Simulation summary

DFT (r2SCAN) predicts that Zr5GaSn3 [P6_3/mcm] has a C_abs/V of a small sphere in water (400–700 nm) of 14 μm²/μm³ and a C_abs/V of a small sphere in water (700–1350 nm) of 5.3 μm²/μm³.

DFT (r2SCAN) gives La12Ni6Ag [Im-3] a C_abs/V of a small sphere in water (400–700 nm) of 19 μm²/μm³ and a C_abs/V of a small sphere in water (700–1350 nm) of 4.4 μm²/μm³.

DFT (r2SCAN) gives Mg13Ir [C2/m] a C_abs/V of a small sphere in water (400–700 nm) of 10 μm²/μm³ and a C_abs/V of a small sphere in water (700–1350 nm) of 2.4 μm²/μm³.

DFT (r2SCAN) predicts that ordered TiIn0.2Ga0.8 [P4/mmm] has a C_abs/V of a small sphere in water (400–700 nm) of 15 μm²/μm³ and a C_abs/V of a small sphere in water (700–1350 nm) of 6.2 μm²/μm³.

DFT (r2SCAN) gives Sr2AgAu6Ge [C2/m] a C_abs/V of a small sphere in water (400–700 nm) of 26 μm²/μm³ and a C_abs/V of a small sphere in water (700–1350 nm) of 4.6 μm²/μm³.

DFT (r2SCAN) gives ordered HfGa1.5Al0.5 [Cmmm] a C_abs/V of a small sphere in water (400–700 nm) of 11 μm²/μm³ and a C_abs/V of a small sphere in water (700–1350 nm) of 4.6 μm²/μm³.

DFT (r2SCAN) predicts that Sc4AuGaC2 [P-6m2] has a C_abs/V of a small sphere in water (400–700 nm) of 18 μm²/μm³ and a C_abs/V of a small sphere in water (700–1350 nm) of 7.3 μm²/μm³.

DFT (r2SCAN) gives NiRh3 [P4/mmm] a C_abs/V of a small sphere in water (400–700 nm) of 7.5 μm²/μm³ and a C_abs/V of a small sphere in water (700–1350 nm) of 1.6 μm²/μm³.

DFT (r2SCAN) predicts that YAu3 [P6_3/mmc] has a C_abs/V of a small sphere in water (400–700 nm) of 29 μm²/μm³ and a C_abs/V of a small sphere in water (700–1350 nm) of 3.5 μm²/μm³.

DFT (r2SCAN) predicts that BaGa4 [I4/mmm] has a C_abs/V of a small sphere in water (400–700 nm) of 11 μm²/μm³ and a C_abs/V of a small sphere in water (700–1350 nm) of 4.7 μm²/μm³.

DFT (r2SCAN) predicts that PdCu4Al2 [I4/mmm] has a C_abs/V of a small sphere in water (400–700 nm) of 29 μm²/μm³ and a C_abs/V of a small sphere in water (700–1350 nm) of 2.2 μm²/μm³.

DFT (r2SCAN) predicts that Ca3Rh2Pt2Ge4 [Immm] has a C_abs/V of a small sphere in water (400–700 nm) of 21 μm²/μm³ and a C_abs/V of a small sphere in water (700–1350 nm) of 5.8 μm²/μm³.

DFT (r2SCAN) predicts that LiPdPt6 [Fm-3m] has a C_abs/V of a small sphere in water (400–700 nm) of 13 μm²/μm³ and a C_abs/V of a small sphere in water (700–1350 nm) of 2.1 μm²/μm³.

DFT (r2SCAN) gives ordered IrSn0.5Si0.5 [Pmmn] a C_abs/V of a small sphere in water (400–700 nm) of 15 μm²/μm³ and a C_abs/V of a small sphere in water (700–1350 nm) of 6.7 μm²/μm³.

r2SCAN+rVV10 predicts that In2Bi [Fmmm] has a C_abs/V of a small sphere in water (400–700 nm) of 4.9 μm²/μm³ and a C_abs/V of a small sphere in water (700–1350 nm) of 2.0 μm²/μm³.

DFT (r2SCAN) predicts that ErNiSn [Pnma] has a C_abs/V of a small sphere in water (400–700 nm) of 16 μm²/μm³ and a C_abs/V of a small sphere in water (700–1350 nm) of 6.8 μm²/μm³.